{"formula": "cubic Y2O3", "sg": "Ia-3", "case": "vacancy of O, net spin 1 μB at charge +1 and 0 μB at charge 0", "xc": "HISS", "remark": "the host also self-traps holes; such values missed their lab check", "emission FWHM at 0 K for hole capture in charge state 0 [eV]": 0.48}
{"formula": "GaCl₃ adsorbate on the (101) surface of α-cristobalite SiO₂ with a single silanol coverage of 4.9 per nm²", "case": "intact molecule, surface coverage 0.61 nm^-2", "xc": "r²SCAN+rVV10", "remark": "this method missed its lab check; counts from the monomer, though the vapour can be largely dimers", "adsorption energy (negative if bound) [eV]": -1.30}
{"formula": "product complex of the vapor-phase ligand redistribution MoOCl₃ + AlH₃ → MoH(O)Cl₂ + AlH₂Cl", "case": "spin-1/2 state", "xc": "r²SCAN-D4//ωB97X-D3(BJ)", "remark": "not checked against measurements", "ΔH(298 K) relative to separated reactants [kJ mol⁻¹]": -200.0}
{"formula": "CH₂CHC_ads → CHCHC_ads + H_ads on silicon-terminated tetragonal MoSi₂(112)", "xc": "rev-vdW-DF2", "remark": "not checked against measurements", "energy of reaction with all species adsorbed separately [eV]": 0.13}
{"formula": "B-doped rocksalt Al₀.₆₇Sc₀.₃₃N with 2.08% of the cation sites substituted", "case": "fully relaxed Al₃₁Sc₁₆BN₄₈ supercell, one special quasi-random structure", "xc": "PBEsol", "remark": "the same calculation in r2SCAN+rVV10 missed its lab check", "ΔE relative to wurtzite [meV per formula unit]": 38.8}
{"formula": "rutile TiO₂ with 2 Al_Ti and 1 V_O per 12-f.u. cell", "case": "configuration: lowest-energy found, stress: none, space group: Pm", "xc": "r²SCAN+rVV10", "remark": "not checked against measurements", "O character of the VBM": 0.98, "Ti contribution to the conduction band minimum": 0.95, "O contribution to the conduction band minimum": 0.05}
{"formula": "gas-phase formation of BClF₂ and HF from BF₃ and HCl by protonolysis", "xc": "transition-state theory with Eckart tunneling on PW6B95-D3(BJ)//ωB97X-D3(BJ)", "remark": "the same calculation in ωB97M-V missed its lab check on rates", "log₁₀ of the rate coefficient in cm³ molecule⁻¹ s⁻¹ at 100 °C in the high-pressure limit": -28.7, "log₁₀ of the rate coefficient in cm³ molecule⁻¹ s⁻¹ at 200 °C in the high-pressure limit": -25.3, "log₁₀ of the rate coefficient in cm³ molecule⁻¹ s⁻¹ at 300 °C in the high-pressure limit": -23.1, "log₁₀ of the rate coefficient in cm³ molecule⁻¹ s⁻¹ at 400 °C in the high-pressure limit": -21.5}
{"formula": "polar orthorhombic (Pca21) HfO2 with Sr on 3.12% of the cation sites and compensating vacancies on 1.56% of the O sites", "case": "(111) film at +3% biaxial strain, one quasi-random Hf31SrO63 cell", "xc": "r²SCAN+rVV10", "remark": "not checked against measurements", "a [Å]": 5.313, "lattice constant b [Å]": 5.087, "lattice constant c [Å]": 5.115}
{"formula": "lone Pd adatom on pristine Si(100) (asymmetric dimers, p(2×2) periodicity)", "xc": "transition-state theory on HSE06//r²SCAN+rVV10 with r²SCAN+rVV10's prefactor", "remark": "the same calculation in r2SCAN+rVV10 missed its lab check on barriers", "k_hop,2 per path, second-easiest direction (T = 25 °C) [s⁻¹]": 22000, "k_hop,2 per path, second-easiest direction (T = 100 °C) [s⁻¹]": 840000, "k_hop,2 per path, second-easiest direction (T = 250 °C) [s⁻¹]": 5.4e+07, "k_hop,2 per path, second-easiest direction (T = 400 °C) [s⁻¹]": 5.4e+08}
{"formula": "amorphous SiO2 with one OH group to six Si (modelled as Si36O75H6)", "case": "one HCl molecule, at one cell's lowest site, centred 3.1 Å from the nearest atom of the undisturbed glass, closest contact H to O 1.87 Å", "xc": "rev-vdW-DF2 on r²SCAN+rVV10 geometries", "remark": "not checked against measurements; the glass is a bond-switching model", "solution energy E_sol (gas-phase reference, negative = bound) [eV]": -0.40}
{"formula": "gaseous SnMeF⁺", "case": "doublet, cation of: fluoro(methyl)tin", "xc": "ωB97X-D3(BJ)", "r(Sn-C) [Å]": 2.306, "r(Sn-F) [Å]": 1.888, "C–Sn–F interatomic angle [deg]": 99}
{"formula": "reaction Ti(CH3)(Cp)* → Ti(Cp)* + CH3* on N/Ti-terminated TiN(100)", "xc": "optB88-vdW//rev-vdW-DF2", "remark": "the same calculation in rev-vdW-DF2 missed its lab check; the saddle has no imaginary mode on a rigid slab", "activation energy from the adsorbed reactant [eV]": 1.19}
{"formula": "amorphous HfO2 on monolayer WSe2", "case": "Hf atom (bonded to 7 O at 1.98 to 2.34 Å; 2.0 Å from the defect's centre; 2.9 Å into the amorphous HfO2 from the interface) at an O dangling bond (backed by two Hf) (charge -1; 1.6 Å into the amorphous HfO2 from the interface) in a stack", "xc": "PBEsol ΔSCF on HSE06+D3(BJ) geometries", "remark": "atoms' shifts narrowly missed their lab check; one small model of the interface; the frozen core made Hf's shifts 21% too large in test molecules", "Hf 4f BE shift (reference: mean peak position inside the amorphous HfO₂, defect absent) [eV]": 0.06, "initial-state contribution to the Hf 4f core-level shift relative to the mean line position inside defect-free amorphous HfO₂ [eV]": 0.10, "final-state contribution to the Hf 4f core-level shift relative to the mean line inside defect-free amorphous HfO₂ [eV]": -0.04}
{"formula": "amorphous Si₃N₄ with NH₂ and NH surface densities of 4.3 and 4.3 nm⁻², respectively", "case": "surface Si atom (bonded to 3 N, and to O of the adsorbate; 2.4 Å below the adsorbate-free surface's top heavy atom) beside reacted W(CO)6 (inserted into a surface Si-N bond), at a coverage of 0.86/nm²", "xc": "PBEsol ΔSCF on r²SCAN+rVV10 geometries", "remark": "its lab check passed, but had no case like this; one small patch, and a learned potential made the glass; the surface is metastable, as it has a lower form; other products may be lower", "binding energy E_b of the silicon 2p3/2 level with respect to the vacuum level of the surface without adsorbates (calibrated to one measured line) [eV]": 105.23, "Si 2p3/2 binding energy shift relative to the substrate peak [eV]": 0.12}
{"formula": "reactant complex of the gas-phase reaction Mo(cyclo[CH2CHCHCHCHCHCH])(CO)2 + SiH3OH → MoH(cyclo[CH2CHCHCHCHCHCH])(OSiH3)(CO)2", "case": "singlet; second reactant: a molecular model of a lone silanol, in its smallest model; surface modeled: silica", "xc": "PW6B95-D3(BJ)//ωB97X-D3(BJ)", "remark": "not checked against measurements", "ΔH(298 K) relative to separated reactants [kJ mol⁻¹]": -103.8}
{"formula": "unsupported monoclinic θ-Al₂O₃(001) film (C2/m, 7 cation layers)", "case": "indices based on a 11.8 × 2.9 × 5.6 Å unit cell, bare surfaces", "xc": "r²SCAN+rVV10", "remark": "not checked against measurements", "effective coordination number (ECoN) of cation layer 7 from the higher-vacuum-level surface": 3.9}